* amorphous InGaO_x (In/Ga = 3/1), O atom (bonded to 2 In and 1 Ga; 3.11 Å from the defect) at an O vacancy (charge 0; the missing O was bonded to 3 In and 1 Ga; nearest metals Ga at 1.6 Å, In at 2.0 Å, In at 2.3 Å, In at 2.7 Å and Ga at 3.4 Å): LAK on r2SCAN geometries (remark: such values missed their lab check; a learned potential made the glass; it may ionize in a larger cell) ¹⁷O quadrupole coupling constant (C_Q) 3.65 MHz
* wurtzite gallium nitride (P6$_3$mc), complex formed by S on the N site and Ca on the Ga site (SN–CaGa), charge 0, C3v symmetry, local vibrational mode: the 2nd highest of 2, mainly a stretch of Ga-S, degenerate, in a phonon gap: r²SCAN kinetic energy distribution (KED) fraction for the S atom in the defect 0.72, squared amplitude of the normalized mass-weighted eigenvector on a Ga atom 2.23 Å from the defect S 0.17, squared amplitude of the normalized mass-weighted eigenvector on a Ca atom 2.52 Å from the defect S 0.05, squared amplitude of the normalized mass-weighted eigenvector on a Ga atom 2.22 Å from the defect S 0.02, angle between the c axis and the displacement of the defect S atom 68 °
* solid Al2Cu2(OiPr)10, molecular crystal, space group P21/c, 2 formula units per primitive cell, an ordered model of a disordered crystal: PBE0-D4//rev-vdW-DF2 (remark: the same calculation in rev-vdW-DF2 missed its lab check on differences between like compounds) energy of sublimation in the static-lattice approximation 162.5 kJ/mol, latent heat of sublimation at 298 K, estimated by subtracting 2RT from the static energy 157.5 kJ/mol, static sublimation energy (D4 dispersion term only) 189.9 kJ/mol
* reaction IrCp(CO)2* → Ir(cyclo[CCHCHCHCH])(CO)2* + H* on Ir(111) precovered with 1.9 (Cp) per nm², A = 1.61 nm²: rev-vdW-DF2 (remark: this method missed its lab check on clean surfaces' barriers; an adsorbate's ring lies on the surface, and has nearly left its metal; the layer has a lower arrangement that the search missed) activation energy (E$_a$) relative to the adsorbed reactant state 0.58 eV
* GeS$_2$ with an amorphous structure, one H2O molecule, bottleneck of one cell, d(center–nearest atom) = 1.6 Å in the unperturbed host, guest–host d$_{min}$ = 2.27 Å for H···S: PBE0-D3(BJ) on r2SCAN+rVV10 geometries (remark: not checked against measurements; a learned potential made the glass; a lower path may be missing) E$_a$ for permeation (highest transition state on the easiest route through the glass vs. the free gas) 0.08 eV, energy barrier for diffusion along the easiest path through the glass (highest point minus lowest-energy site) 0.89 eV
* glassy In$_2$O$_3$, O atom (bonded to 4 In; 3.78 Å from the defect) at an O vacancy (charge 0; the missing O was bonded to 4 In; nearest metals In at 1.9 Å, In at 2.1 Å, In at 2.3 Å, In at 2.8 Å and In at 3.9 Å): LAK on r2SCAN geometries (remark: such values missed their lab check; a learned potential made the glass; the structure isn't a minimum in HSE06; it may ionize in a larger cell) ¹⁷O quadrupole coupling constant (C_Q) -1.84 MHz
* zinc blende gallium arsenide, Mo on the Ga site (MoGa), charge state -1: r²SCAN As Bader charge averaged over 4 atoms located 2.4 Å from the center of the defect -0.66 e, Ga Bader charge averaged over 11 atoms located 4.0 Å from the center of the defect 0.64 e
* the reaction Si2H6* → 2 SiH3* on Si-terminated CoSi2(111) precovered with 9.9 Cl per nm², 1.12 nm² cell: RPBE//rev-vdW-DF2 (remark: the surface itself rearranges; the layer rearranges into a lower form than its reference; an adsorbed state may be short-lived; the layer has a lower arrangement that the search missed; the layer rearranges into a higher form than its reference, and a lower one may exist; may include a further rebuilding of the surface; no saddle, and the path may rise further) highest energy on the proposed pathway, referenced to products adsorbed on separate slabs 2.36 eV